First-principles data

HSE06 predicts that ZrNbO$_{3}$N (space group Pca2$_{1}$, No. 29) has a computed least direct gap of 3.09 eV, a computed band gap with spin-orbit coupling of 3.05 eV, a density of 6.35 g/cm³ and an energy above competing phases of 37 meV/atom.
PBEsol gives ScHfB$_{4}$ (space group C2/m, No. 12) a magnetic moment of 0.00 μB/atom.
Boltzmann equation in PET-MAD, on a structure that the potential relaxed and DFT didn't predicts that ZrSnO4 (space group Pmn21) (temperature: 300, grain: 20) has a share of the lattice thermal conductivity that is tunnelling between modes at 300 K by the Boltzmann equation in a learned potential of 3.37 %, a share of the heat-carrying phonons' scattering that is by four-phonon collisions at 300 K by the Boltzmann equation in a learned potential of 3.7 %, a free path beyond which half of the heat is carried at 300 K by the Boltzmann equation in a learned potential of 47.4 nm, a lattice thermal conductivity along a at 300 K by the Boltzmann equation in a learned potential of 28.53 W/(m K), a lattice thermal conductivity along b at 300 K by the Boltzmann equation in a learned potential of 16.01 W/(m K) and a lattice thermal conductivity along c at 300 K by the Boltzmann equation in a learned potential of 17.44 W/(m K).
r2SCAN predicts that ZrVSn (space group I4/mmm, No. 139) has a largest atomic moment of 1.88 μB, a magnetisation of 0.00 T, a size of the spin polarisation at Fermi level of 0.00 % and a lead of parallel spins over the best other order of -191.5 meV per magnetic atom.
r2SCAN gives magnesium aluminium oxide (space group R$\bar{3}$, No. 148) a magnetic moment of 0.00 μB/atom.
r2SCAN+U, from the elastic constants gives LiCuO2 (space group P63/m) a longitudinal sound speed of a polycrystal of 4.47 km/s, a shear sound speed of a polycrystal of 2.17 km/s and a Debye temperature from the elastic constants of 231 K.
Boltzmann equation in PET-MAD, on a structure that the potential relaxed and DFT didn't predicts that Mg$_{3}$BeS$_{4}$ (space group I$\bar{4}$2m, No. 121) (temperature: 300) has a share of the lattice thermal conductivity that is tunnelling between modes at 300 K by the Boltzmann equation in a learned potential of 0.81 %, a share of the heat-carrying phonons' scattering that is by four-phonon collisions at 300 K by the Boltzmann equation in a learned potential of 7.9 %, a free path beyond which half of the heat is carried at 300 K by the Boltzmann equation in a learned potential of 99.9 nm, a lattice thermal conductivity along a at 300 K by the Boltzmann equation in a learned potential of 27.97 W/(m K), a lattice thermal conductivity along b at 300 K by the Boltzmann equation in a learned potential of 27.97 W/(m K) and a lattice thermal conductivity along c at 300 K by the Boltzmann equation in a learned potential of 25.90 W/(m K).
r2SCAN gives the (120) TiB$_{2}$O$_{5}$ surface (space group Amm2, No. 38) a surface energy of 0.41 J/m2.
r2SCAN+rVV10 predicts that CaCo$_{2}$SiO$_{6}$ (space group C2/m, No. 12) (temperature: 300) has a lattice thermal conductivity along c at 300 K by the Boltzmann equation in r2SCAN of 10.34 W/(m K).
r2SCAN+rVV10 predicts that CsYP2Se6 (space group P312, trigonal) has a bulk modulus of 18 GPa.
PBEsol gives the (0001) V$_{2}$Be$_{3}$Zn surface (space group P6$_{3}$/mmc, No. 194) a surface energy of 2.78 J/m2.
r2SCAN gives Cd$_{3}$Ga$_{2}$As$_{2}$Se$_{2}$S (space group Imm2, No. 44) a formation energy of -0.62 eV/atom.
r2SCAN+D4 predicts that 2H-tungsten(IV) selenide has a bulk modulus of 49 GPa. Measurements on WSe2 (P63/mmc) find a bulk modulus of 72 GPa.
HSE06 predicts that GeSiB$_{39}$As$_{39}$ (space group Pmm2, No. 25) has a density of 5.20 g/cm³ and an energy above competing phases of 39 meV/atom.
HSEsol gives Ga$_{2}$AlAs$_{3}$ (space group C2, No. 5) a formation energy of -0.50 eV/atom.
r2SCAN gives TiNb2 (space group P-3m1) a shear modulus of 34 GPa and a Young's modulus of 95 GPa.
r2SCAN gives the (101) NiRuAl$_{2}$ surface (space group P4/mmm, No. 123) (no spin) a surface energy of 2.61 J/m2.
r2SCAN+U predicts that TiVO$_{4}$ (space group Cm, No. 8) has a volume of 11.3 Å³/atom.
r2SCAN gives IrPd$_{2}$Ag (space group P4/mmm, No. 123) (remark: the magnetic order is undecided) a largest atomic moment of 0.96 μB, a magnetisation of 0.30 T, a size of the spin polarisation at Fermi level of 3 % and a lead of parallel spins over the best other order of 4 meV per magnetic atom.
r2SCAN gives SiTe (space group R3m) a density of 5.11 g/cm³, an energy above competing phases of 368 meV/atom, a cohesive energy of 3.21 eV/atom and a states at Fermi level of 0.02 per eV per atom.
r2SCAN+rVV10 predicts that Cs$_{4}$GeSe$_{4}$ (space group P$\bar{4}$3n, No. 218) has a bulk modulus of 18 GPa.
r2SCAN predicts that La$_{3}$Rh$_{9}$SiB$_{5}$ (space group P$\bar{6}$m2, No. 187) has a density of 9.28 g/cm³, an energy above competing phases of 31 meV/atom, a cohesive energy of 6.13 eV/atom and a states at Fermi level of 0.39 per eV per atom.
r2SCAN gives KZn2Sb2 (space group I4/mmm, tetragonal) a computed band gap of 0.00 eV.
r2SCAN gives TbNiAl$_{4}$Ge$_{2}$ (space group R$\bar{3}$m, No. 166) a volume of 18.5 Å³/atom.
r2SCAN predicts that Cu$_{4}$Re$_{6}$Te$_{3}$S$_{8}$ (space group R$\bar{3}$c, No. 167) has a shear modulus of 22 GPa and a Young's modulus of 57 GPa.
r2SCAN, of the electrons alone, at long wavelengths predicts that Na$_{2}$SnGeBr$_{6}$ (space group R3, No. 146) has a birefringence of 0.004 and a refractive index of 1.980.
r2SCAN+U gives olivine-type LiNiAsO$_{4}$ a shear modulus of 61 GPa and a Young's modulus of 152 GPa.
HSEsol gives La2Ti4O11 (space group P21) a formation energy of -3.39 eV/atom.
r2SCAN+rVV10 gives MgCoGa2 (space group I4/mmm) a formation energy of -0.05 eV/atom.
HSE06 gives Si$_{3}$P$_{4}$ (space group P2$_{1}$/m, No. 11) a computed least direct gap of 1.47 eV.
r2SCAN's harmonic phonons, and in part a learned potential's expansion of a structure that it relaxed and DFT didn't gives Sr2YBiO6 (space group P21/c) a zero-point shift of the gap, with r2SCAN's phonons of -558 meV, a shift of the gap at 300 K from the static crystal's, with r2SCAN's phonons of -734 meV and a signed slope of the gap against temperature near 300 K of -1.064 meV/K.
r2SCAN+rVV10 predicts that the (100) Si(SeO$_{3}$)$_{2}$ surface (space group P4$_{2}$/m, No. 84) has a surface energy of 0.10 J/m2.